1. low-density amorphous structure of InGaZnO4 at 4.75 grams per cubic centimetre, O atom (bonded to 2 In and 1 Ga; 3.94 Å from the defect) at interstitial H (charge -1; as a hydroxyl; nearest metals Zn at 2.3 Å, In at 2.6 Å, In at 2.7 Å, In at 2.8 Å and Ga at 2.9 Å): LAK on r2SCAN geometries (remark: such values missed their lab check; a learned potential made the glass; metals trap two of the electrons, and in HSE06 such forms are almost never as stable as charge +1; includes a lasting rearrangement of the glass) quadrupole coupling C_Q of ¹⁷O 3.84 MHz